formula	symmetry	system	functional	result
CoPtNi	P2/m	-	DFT (PBE)	DOS within ~0.2 eV of EF 1.170 states/eV per atom; spin polarisation near the Fermi level -61.16 %; maximum spin magnetic moment on a single atom 1.878 Bohr magnetons
ReSSe	P-1	two-dimensional structure, number of layers: 2	PET-MAD-S 1.6+D3(BJ) (machine-learned potential)	cleaving energy 0.4 J/m2
In2Si2O7	C2/m	(110) surface, 15.6 Å film	DFT (PBEsol)	mean NN distance 1.726 Å; film thickness (nucleus to nucleus) 14.73 Å; shortest interatomic distance 1.618 Å
Bi2Te3	R-3m	two-dimensional structure, 1L	PBEsol+D3(BJ)	me* 0.09 mₑ